DFT results

orthorhombic GeMn2Se4 [Pnma] by r²SCAN → formation enthalpy -0.67 eV per atom
(NH4)2V3O8 [P4bm] by r2SCAN+U+rVV10 → formation enthalpy -1.46 eV per atom
orthorhombic Al2Ca2O5 [Fmmm] by r²SCAN → Ca-projected ⟨ωph⟩ 242 1/cm, Al-projected ⟨ωph⟩ 432 1/cm, O-projected ⟨ωph⟩ 456 1/cm
hexagonal LaPd4Sn2Y [P-6m2] by PBEsol+SOC → intraband plasma frequency Ωp 4.7 eV, r.m.s. band velocity at the Fermi level 0.56 ×10⁶ m/s, spin-summed Fermi-level DOS 0.55 per eV per atom, λ 0.41, λtr 0.42, phonon energy at 50% of the integrated transport EPC strength λtr 10 meV
trigonal AgPt2Se3 [P-3m1], n-type carriers by HSE06+SOC → maximum power factor divided by relaxation time at 300 K 21 ×10¹⁰ W/(m K² s), maximum power factor divided by relaxation time at 600 K 61 ×10¹⁰ W/(m K² s), maximum power factor divided by relaxation time at 900 K 97 ×10¹⁰ W/(m K² s)
rhombohedral CdGaPS [R3m], mobile holes (h⁺) by r2SCAN+SOC → Seebeck coefficient at 900 K and a carrier concentration of 1e+18 cm⁻³ 667 μV/K, Seebeck coefficient at 900 K and a carrier concentration of 1e+19 cm⁻³ 470 μV/K, Seebeck coefficient at 900 K and a carrier concentration of 1e+20 cm⁻³ 277 μV/K, Seebeck coefficient at 900 K and a carrier concentration of 1e+21 cm⁻³ 122 μV/K
rhombohedral AsCaLaS [R3m] by r2SCAN+rVV10 and r2SCAN → wavenumber of the most intense infrared band 181 1/cm, absolute infrared intensity of the most intense band 1081 km/mol, IR intensity summed over all modes 2053 km/mol, highest longitudinal-optic (LO) polar mode frequency 281 1/cm
CdZn3Se4 [Amm2] by r²SCAN → dE_g/dT due to thermal expansion at 300 K -0.06 meV/K, lattice expansion contribution to the zero-point renormalization of the band gap -13 meV, band gap shift at 300 K due to zero-point and thermal lattice expansion -22 meV
tetragonal Al2BiSe4 [P4/nnc] by r2SCAN and r2SCAN+rVV10 → highest longitudinal-optic (LO) polar mode frequency 449 1/cm
orthorhombic AgHfS4Sc [Imma] by r²SCAN → calculated Eg 0.97 eV
paramelaconite (Cu4O3), at 600 K by r²SCAN → cubic anharmonic force as a percentage of the harmonic force at classical thermal displacements 29, four-phonon percentage of the total scattering rate of heat-carrying phonons 24, coherences' conductivity κC as a percentage of total lattice thermal conductivity 7
tetragonal AgAlO4Zn2 [I-42m] by r²SCAN → square of the largest thickness-shear coupling factor k 9.5 %, maximum effective transverse piezoelectric coefficient e31,f 0.76 C m⁻², maximum piezoelectric energy-harvesting figure of merit (FOM) 7.0 GPa